Calculated properties

DFT (r2SCAN) gives an isolated sheet of Bi2SeTe2 (uniaxial strain of +2% in the sheet plane, transverse to the shortest primitive vector) (remark: doubtful) a VBM depth below vacuum of 6.21 eV. DFT-PBE predicts that an isolated sheet of SnTiHf2S8 (uniaxial strain of +1% in the sheet plane, transverse to the shortest primitive vector) has a VBM depth below vacuum of 6.35 eV. DFT-PBE predicts that a sheet of MoSe2 has a VBM depth below vacuum of 5.32 eV. HSE06@PBE predicts that a sheet of Cd3ZnBr8 (on the lattice of Cd3ZnCl8) has a VBM depth below vacuum of 7.43 eV. DFT-PBE predicts that an isolated sheet of CrAsS4 (in-plane strain: +0.75%, biaxial) (remark: not the ground state) has a VBM depth below vacuum of 5.68 eV. DFT-PBE predicts that an isolated sheet of MoSeTe (remark: doubtful) has a VBM depth below vacuum of 4.79 eV. DFT-PBEsol predicts that a sheet of PdTe2 (-2% biaxial strain in its plane) has a VBM depth below vacuum of 5.09 eV. revTPSS gives a sheet of YSbS3 a VBM depth below vacuum of 6.19 eV. DFT (r2SCAN) gives an isolated sheet of Ga2AlSb3Se9 (remark: doubtful) a VBM depth below vacuum of 5.73 eV. DFT-PBEsol gives an isolated sheet of ZrSe2 (uniaxial strain of +3% in the sheet plane, transverse to the shortest primitive vector) a VBM depth below vacuum of 5.54 eV. optB88-vdW gives an isolated sheet of ReVS4 (uniaxial strain of +4.5% parallel to the shortest primitive vector) a VBM depth below vacuum of 5.60 eV. LDA+SOC gives an isolated sheet of ordered GeSe0.5Te0.5 (uniaxial strain of -2% in the sheet plane, transverse to the shortest primitive vector) a VBM depth below vacuum of 4.49 eV. revPBE predicts that an isolated sheet of ordered AlSe0.5S0.5 (in-plane strain: +1%, biaxial) (remark: doubtful) has a VBM depth below vacuum of 5.92 eV. DFT-PBE gives an isolated sheet of In6TeS2Se3 (remark: doubtful) a VBM depth below vacuum of 5.87 eV. LAK gives an isolated sheet of ordered PbS0.5Se0.5 (remark: doubtful) a VBM depth below vacuum of 4.74 eV. DFT-PBEsol gives an isolated sheet of HfS2 (lattice fixed to that of HfSe2) a VBM depth below vacuum of 6.55 eV. AM05 predicts that a sheet of Sc2Sb2S3Te2Se (remark: doubtful) has a VBM depth below vacuum of 4.60 eV. HSE03 predicts that an isolated sheet of SnSe (in-plane strain: +2%, biaxial) (remark: doubtful: the k-points may have missed a band edge, or a crossing of bands) has a VBM depth below vacuum of 4.63 eV. DFT-PBE predicts that an isolated sheet of SnHfS4 has a VBM depth below vacuum of 6.50 eV. DFT-PBE predicts that a sheet of GaS (on the lattice of GaSe) has a VBM depth below vacuum of 6.03 eV. hybrid DFT (HSE06) predicts that a sheet of Hf3S2Te3Se (remark: doubtful: the step to a band edge, which was taken from another method's bands, may not hold here) has a VBM depth below vacuum of 5.17 eV. vdW-DF-cx gives a sheet of MoSTe (remark: doubtful) a VBM depth below vacuum of 4.41 eV. DFT-PBE predicts that a sheet of In4TeSeS2 (-2% uniaxial strain in its plane, at right angles to a shortest lattice vector) (remark: doubtful) has a VBM depth below vacuum of 5.96 eV. DFT-PBE predicts that an isolated sheet of ordered In0.5Ga0.5Se (lattice fixed to that of InGaS2) (remark: doubtful) has a VBM depth below vacuum of 5.70 eV.